compound & case & functional & remark & net Bader charge of the silicon atom in the ground state [e] & Bader charge on Si in the core-hole state, including the charge of the hole [e] \\
\hline
dried amorphous SiO2, with strained, exposed Si and 1.4 free OH per nm² & surface Si atom (bonded to 4 O, and to S of the adsorbate; 1.5 Å below the adsorbate-free surface's top heavy atom) beside intact adsorbed EtSH, coverage 0.69 per nm² & r2SCAN on r2SCAN+rVV10 geometries & one small patch, and a learned potential made the glass; the surface is metastable, as it has a lower form; at best metastable, as a reacted form is lower & 3.16 & 3.06 \\
clean β-Si3N4(0001) surface & surface Si atom (bonded to 3 N, and to F of the adsorbate; 0.2 Å below the adsorbate-free surface's top heavy atom) beside reacted HF (split into F (on Si) and H (on N)), θ = 0.67 nm⁻² & r2SCAN on r2SCAN+rVV10 geometries & the surface is metastable, as it has a lower form; other products may be lower & 3.13 & 3.18 \\
clean Si(100)-p(2×2) surface with asymmetric dimers & surface Si atom (bonded to H and 3 Si; 0.5 Å below the adsorbate-free surface's top heavy atom) beside reacted B2H6 (rearranged), θ = 0.85 nm⁻² & r2SCAN on r2SCAN+rVV10 geometries & other products may be lower & 0.09 & -0.78 \\
bare Pnma-NiSi(010) (shortest cell edge along b) & surface Si atom (bonded to 4 Ni and Si, and to Si of the adsorbate; 0.1 Å above the adsorbate-free surface's top heavy atom) beside reacted SiF4 (split into F3Si (on Si) and F (on Si)), θ = 0.89 nm⁻² & r2SCAN on r2SCAN+rVV10 geometries & the thin slab distorts; the surface is metastable, as it has a lower form; other products may be lower & 0.46 & -0.83 \\